Simulation summary

Within transition-state theory on CCSD(T)//PBE0-D3(BJ), the gas-phase reaction AlH2(hmds) → AlH + SiMe3(NHSiMe3) (hmds: bis(trimethylsilyl)amido) (remark: not checked against measurements) is found to have a decadic logarithm of k∞ in s⁻¹ at a temperature of 200 °C of -19.0, a decadic logarithm of k∞ in s⁻¹ at a temperature of 300 °C of -13.3 and a decadic logarithm of k∞ in s⁻¹ at a temperature of 400 °C of -9.3.
the gas-phase reaction BiH2(NEtMe) → BiH + HNEtMe was studied in transition-state theory on r2SCAN-D4//PBE0-D3(BJ) (remark: not checked against measurements; the products need a change of spin), where its decadic logarithm of k∞ in s⁻¹ at a temperature of 200 °C equals -0.6, its decadic logarithm of k∞ in s⁻¹ at a temperature of 300 °C equals 1.8 and its decadic logarithm of k∞ in s⁻¹ at a temperature of 400 °C equals 3.5.
Within transition-state theory on ωB97M(2)//PBE0-D3(BJ), the gas-phase reaction Al(OEt)3 → AlH(OEt)2 + MeCHO (remark: not checked against measurements; the saddle lies below the separated products) is found to have a decadic logarithm of k∞ in s⁻¹ at a temperature of 200 °C of -5.3, a decadic logarithm of k∞ in s⁻¹ at a temperature of 300 °C of -1.9 and a decadic logarithm of k∞ in s⁻¹ at a temperature of 400 °C of 0.4.
the gas-phase reaction SnMe3(NHiPr) → SnMe3(NH2) + propene was studied in transition-state theory on CCSD(T)//PBE0-D3(BJ) (remark: not checked against measurements), where its decadic logarithm of k∞ in s⁻¹ at a temperature of 200 °C equals -16.5, its decadic logarithm of k∞ in s⁻¹ at a temperature of 300 °C equals -11.3 and its decadic logarithm of k∞ in s⁻¹ at a temperature of 400 °C equals -7.6.
Within transition-state theory on ωB97M(2)//PBE0-D3(BJ), the gas-phase reaction Zn(NEtMe)2 → Zn(NHMe)(NEtMe) + C2H4 (remark: not checked against measurements) is found to have a decadic logarithm of k∞ in s⁻¹ at a temperature of 200 °C of -16.4, a decadic logarithm of k∞ in s⁻¹ at a temperature of 300 °C of -11.1 and a decadic logarithm of k∞ in s⁻¹ at a temperature of 400 °C of -7.4.
Within transition-state theory on PBE0-D3(BJ), the gas-phase reaction Al(nBu)Cl2 → AlHCl2 + C4H8 (C4H8: 1-butene) (remark: not checked against measurements; the saddle lies below the separated products) is found to have a decadic logarithm of k∞ in s⁻¹ at a temperature of 200 °C of -1.9, a decadic logarithm of k∞ in s⁻¹ at a temperature of 300 °C of 0.7 and a decadic logarithm of k∞ in s⁻¹ at a temperature of 400 °C of 2.6.
the gas-phase reaction SnH3F → SnH2 + HF was studied in transition-state theory on ωB97M-V//PBE0-D3(BJ) (remark: not checked against measurements), where its decadic logarithm of k∞ in s⁻¹ at a temperature of 200 °C equals -10.0, its decadic logarithm of k∞ in s⁻¹ at a temperature of 300 °C equals -5.8 and its decadic logarithm of k∞ in s⁻¹ at a temperature of 400 °C equals -2.9.
Within transition-state theory on CCSD(T)//PBE0-D3(BJ), the gas-phase reaction Y(tBu)3 → YH(tBu)2 + Me2C=CH2 (remark: not checked against measurements; the saddle lies below the separated products) is found to have a decadic logarithm of k∞ in s⁻¹ at a temperature of 200 °C of 6.8, a decadic logarithm of k∞ in s⁻¹ at a temperature of 300 °C of 7.9 and a decadic logarithm of k∞ in s⁻¹ at a temperature of 400 °C of 8.7.
the gas-phase reaction SnEt4 → SnHEt3 + C2H4 was studied in transition-state theory on CCSD(T)//PBE0-D3(BJ) (remark: not checked against measurements), where its decadic logarithm of k∞ in s⁻¹ at a temperature of 200 °C equals -22.2, its decadic logarithm of k∞ in s⁻¹ at a temperature of 300 °C equals -15.9 and its decadic logarithm of k∞ in s⁻¹ at a temperature of 400 °C equals -11.4.
the gas-phase reaction S(OEt)2 → S(OH)(OEt) + C2H4 was studied in transition-state theory on PBE0-D3(BJ)//ωB97M-V (remark: not checked against measurements), where its decadic logarithm of k∞ in s⁻¹ at a temperature of 200 °C equals -11.6, its decadic logarithm of k∞ in s⁻¹ at a temperature of 300 °C equals -7.1 and its decadic logarithm of k∞ in s⁻¹ at a temperature of 400 °C equals -4.0.
the gas-phase reaction SiCl3(OMe) → SiHCl3 + HCHO was studied in transition-state theory on r2SCAN-D4//PBE0-D3(BJ) (remark: not checked against measurements), where its decadic logarithm of k∞ in s⁻¹ at a temperature of 200 °C equals -23.3, its decadic logarithm of k∞ in s⁻¹ at a temperature of 300 °C equals -17.0 and its decadic logarithm of k∞ in s⁻¹ at a temperature of 400 °C equals -12.6.
the gas-phase reaction Zr(NMe2)3(NEt2) → ZrH(NMe2)3 + EtN=CHMe was studied in transition-state theory on ωB97M-V//PBE0-D3(BJ) (remark: not checked against measurements; the saddle lies below the separated products), where its decadic logarithm of k∞ in s⁻¹ at a temperature of 200 °C equals -4.0, its decadic logarithm of k∞ in s⁻¹ at a temperature of 300 °C equals -1.0 and its decadic logarithm of k∞ in s⁻¹ at a temperature of 400 °C equals 1.1.
Within transition-state theory on CCSD(T)//PBE0-D3(BJ), the gas-phase reaction GaH3 → GaH + H2 (remark: not checked against measurements) is found to have a decadic logarithm of k∞ in s⁻¹ at a temperature of 200 °C of -11.5, a decadic logarithm of k∞ in s⁻¹ at a temperature of 300 °C of -7.0 and a decadic logarithm of k∞ in s⁻¹ at a temperature of 400 °C of -3.8.
the gas-phase reaction SiH3(OMe) → SiH4 + HCHO was studied in transition-state theory on CCSD(T)//PBE0-D3(BJ) (remark: not checked against measurements), where its decadic logarithm of k∞ in s⁻¹ at a temperature of 200 °C equals -22.4, its decadic logarithm of k∞ in s⁻¹ at a temperature of 300 °C equals -16.2 and its decadic logarithm of k∞ in s⁻¹ at a temperature of 400 °C equals -11.9.
Within transition-state theory on ωB97M(2)//PBE0-D3(BJ), the gas-phase reaction SiH3(NiPr2) → SiH4 + iPrN=CMe2 (remark: not checked against measurements) is found to have a decadic logarithm of k∞ in s⁻¹ at a temperature of 200 °C of -20.2, a decadic logarithm of k∞ in s⁻¹ at a temperature of 300 °C of -14.4 and a decadic logarithm of k∞ in s⁻¹ at a temperature of 400 °C of -10.3.
Within transition-state theory on r2SCAN-D4//ωB97M-V, the gas-phase reaction NbHCl4 → NbCl3 + HCl (remark: not checked against measurements; the products need a change of spin) is found to have a decadic logarithm of k∞ in s⁻¹ at a temperature of 200 °C of -6.5, a decadic logarithm of k∞ in s⁻¹ at a temperature of 300 °C of -2.9 and a decadic logarithm of k∞ in s⁻¹ at a temperature of 400 °C of -0.3.
Within transition-state theory on PBE0-D3(BJ), the gas-phase reaction V(NHtBu)4 → V(NH2)(NHtBu)3 + Me2C=CH2 (remark: not checked against measurements) is found to have a decadic logarithm of k∞ in s⁻¹ at a temperature of 200 °C of -17.4, a decadic logarithm of k∞ in s⁻¹ at a temperature of 300 °C of -12.0 and a decadic logarithm of k∞ in s⁻¹ at a temperature of 400 °C of -8.2.
the gas-phase reaction TiH(NMe2)3 → Ti(NMe2)2 + HNMe2 was studied in transition-state theory on ωB97M(2)//PBE0-D3(BJ) (remark: not checked against measurements; the saddle lies below the separated products; the program warned about an electronic state; the products need a change of spin), where its decadic logarithm of k∞ in s⁻¹ at a temperature of 200 °C equals -9.4, its decadic logarithm of k∞ in s⁻¹ at a temperature of 300 °C equals -5.4 and its decadic logarithm of k∞ in s⁻¹ at a temperature of 400 °C equals -2.5.
Within transition-state theory on ωB97M-V, the gas-phase reaction BiH2I → BiH + HI (remark: not checked against measurements; spin-contaminated; the products need a change of spin) is found to have a decadic logarithm of k∞ in s⁻¹ at a temperature of 200 °C of -0.7, a decadic logarithm of k∞ in s⁻¹ at a temperature of 300 °C of 1.9 and a decadic logarithm of k∞ in s⁻¹ at a temperature of 400 °C of 3.7.
Within transition-state theory on ωB97M(2)//PBE0-D3(BJ), the gas-phase reaction Zn(NHMe)2 → ZnH(NHMe) + HN=CH2 (remark: not checked against measurements) is found to have a decadic logarithm of k∞ in s⁻¹ at a temperature of 200 °C of -7.6, a decadic logarithm of k∞ in s⁻¹ at a temperature of 300 °C of -4.0 and a decadic logarithm of k∞ in s⁻¹ at a temperature of 400 °C of -1.4.
the gas-phase reaction SiHMe(OEt)2 → SiMe(OEt) + EtOH was studied in transition-state theory on ωB97M(2)//PBE0-D3(BJ) (remark: not checked against measurements), where its decadic logarithm of k∞ in s⁻¹ at a temperature of 200 °C equals -23.2, its decadic logarithm of k∞ in s⁻¹ at a temperature of 300 °C equals -16.8 and its decadic logarithm of k∞ in s⁻¹ at a temperature of 400 °C equals -12.3.
the gas-phase reaction BH2(nPr) → BH + C3H8 was studied in transition-state theory on PBE0-D3(BJ) (remark: not checked against measurements), where its decadic logarithm of k∞ in s⁻¹ at a temperature of 200 °C equals -29.3, its decadic logarithm of k∞ in s⁻¹ at a temperature of 300 °C equals -21.9 and its decadic logarithm of k∞ in s⁻¹ at a temperature of 400 °C equals -16.6.
the gas-phase reaction SiH3(SH) → SiH2 + H2S was studied in transition-state theory on PBE0-D3(BJ) (remark: not checked against measurements; the saddle lies below the separated products), where its decadic logarithm of k∞ in s⁻¹ at a temperature of 200 °C equals -14.6, its decadic logarithm of k∞ in s⁻¹ at a temperature of 300 °C equals -9.1 and its decadic logarithm of k∞ in s⁻¹ at a temperature of 400 °C equals -5.7.
Within transition-state theory on ωB97M(2)//PBE0-D3(BJ), the gas-phase reaction La(OEt)3 → La(OH)(OEt)2 + C2H4 (remark: not checked against measurements) is found to have a decadic logarithm of k∞ in s⁻¹ at a temperature of 200 °C of -17.1, a decadic logarithm of k∞ in s⁻¹ at a temperature of 300 °C of -11.7 and a decadic logarithm of k∞ in s⁻¹ at a temperature of 400 °C of -7.8.